## N2O4 (dinitrogen tetroxide) (P-1), conduction-band electrons
HSE06+SOC results
thermoelectric power at 900 K and a carrier density of 1e+18 cm⁻³: -796 uV/K
thermoelectric power at 900 K and a carrier density of 1e+19 cm⁻³: -598 uV/K
thermoelectric power at 900 K and a carrier density of 1e+20 cm⁻³: -400 uV/K
thermoelectric power at 900 K and a carrier density of 1e+21 cm⁻³: -205 uV/K